Within transition-state theory on HSE06-D3(BJ)//r²SCAN+rVV10, the reaction F* + HfCl4 → Cl* + HfFCl3 at a full inhibitor layer of aniline (bound by aniline → aniline*; 3.3 per nm²), less one molecule per cell, on amorphous HfO2 bearing 6.7 fluorine atoms per square nanometer (10 Pa gas pressure, 1.19 nm² cell) (remark: not checked against measurements; one patch of a glass that a learned potential made; the slab has a lower form; with estimated vibrations) is found to have a log10 of the net rate per site in s⁻¹, ignoring competing reactions (150 °C) of 4.2, a log10 of the net rate per site in s⁻¹, ignoring competing reactions (250 °C) of 4.1 and a log10 of the net rate per site in s⁻¹, ignoring competing reactions (350 °C) of 4.1. The reaction [C2H6N]* + Ru(EtCp)(NC4H4) → EtCp* + [C2H6N]Ru(NC4H4) (Ru(EtCp)(NC4H4) = (ethylcyclopentadienyl)(pyrrolyl)ruthenium) at a full inhibitor layer of bis(dimethylamino)dimethylsilane (bound by SiMe2(NMe2)2 → SiC4H12N* + C2H6N*; 1.1 per nm²) on bare TiN(100) (1.78 nm² cell, gas at 10 Pa) was studied in transition-state theory on r²SCAN+rVV10 (remark: not checked against measurements; from a constrained structure, not a true saddle; its electronic state is in doubt; the final products' energy is unknown; with estimated vibrations), where its log10 of the net rate per site in s⁻¹, ignoring competing reactions (150 °C) equals -37.5, its log10 of the net rate per site in s⁻¹, ignoring competing reactions (250 °C) equals -30.5 and its log10 of the net rate per site in s⁻¹, ignoring competing reactions (350 °C) equals -25.8. The reaction [C3H2N2]H* + Hf(NMe2)4 → [C3H2N2]Hf(NMe2)3* + HNMe2 (Hf(NMe2)4 = tetrakis(dimethylamido)hafnium) at a full inhibitor layer of imidazole (bound by imidazole → C3H3N2* + ½ H2; 6.1 per nm²) on bare W(110) (1.48 nm² cell, gas at 10 Pa) was studied in transition-state theory on r²SCAN+rVV10 (remark: not checked against measurements; with estimated vibrations), where its log10 of the net rate per site in s⁻¹, ignoring competing reactions (150 °C) equals -13.2, its log10 of the net rate per site in s⁻¹, ignoring competing reactions (250 °C) equals -12.0 and its log10 of the net rate per site in s⁻¹, ignoring competing reactions (350 °C) equals -11.1. The reaction O-H* + GaMe3 → O-GaMe2* + CH4 (GaMe3 = trimethylgallium) at a full inhibitor layer of (dimethylamino)trimethylsilane (bound by SiMe3(NMe2) + H* → SiC3H9* + C2H7N; 2.8 per nm²), less one molecule per cell, on amorphous SiO2 film surface with an areal OH density of 4.1/nm² (10 Pa gas pressure, 1.45 nm² cell) was studied in transition-state theory on ωB97M-V//r²SCAN+rVV10 (remark: not checked against measurements; one patch of a glass that a learned potential made; the slab has a lower form; with estimated vibrations), where its log10 of the net rate per site in s⁻¹, ignoring competing reactions (150 °C) equals -5.6, its log10 of the net rate per site in s⁻¹, ignoring competing reactions (250 °C) equals -4.9 and its log10 of the net rate per site in s⁻¹, ignoring competing reactions (350 °C) equals -4.4.